First-principles data

Task: estimate the WC result for a neutral silicon vacancy defect (Vac$_{Si}$) in SnGeSi$_2$O$_8$ (C2/m, monoclinic) (simulation box of 36 atoms) (remark: doubtful: the moment doesn't fit the electron count, so bands are partly filled on this k-mesh).
Answer: net spin magnetic moment per cell 3.884 Bohr magnetons and largest atomic spin magnetic moment 0.587 Bohr magnetons

Q: What does PBE+D4 give for a neutral Cd-on-Te antisite in zinc-blende CdTe (F-43m) (32-atom cell) (remark: doubtful: the moment doesn't fit the electron count, so bands are partly filled on this k-mesh)?
A: The net spin magnetic moment per cell is 1.875 Bohr magnetons and the largest atomic spin magnetic moment is 0.127 Bohr magnetons.